First-principles data

Calculations on MgMn2I6 in No. 162 with r2SCAN+U+rVV10 yield a largest atom-resolved magnetic moment of 4.62 Bohr magnetons, a saturation magnetic polarisation Js of 0.00 T and a FM stabilisation energy against the most favourable competing order of -1 meV per magnetic atom.